Calculated properties

PBEsol run on Pt2ScSi2 (space group C2/m) finished: magnetic moment = 0.00 μB per atom
r2SCAN+rVV10 run on copper thiophosphate (space group I-42m) finished: magnetic moment = 0.00 μB per atom
r2SCAN run on YRu2P2 (space group I4/mmm) finished: magnetic moment = 0.00 μB per atom
HSE06 run on hexagonal gallium nitride finished: magnetic moment = 0.00 μB per atom
r2SCAN run on CuKS (space group Pnma) finished: magnetic moment = 0.00 μB per atom
r2SCAN+rVV10 run on CsAu2Zn2 (space group I4/mmm) finished: magnetic moment = 0.00 μB per atom
r2SCAN run on BeO4RbV (space group F-43m) finished: magnetic moment = 0.00 μB per atom
r2SCAN run on anatase-type SnO2 (space group I41/amd) finished: magnetic moment = 0.00 μB per atom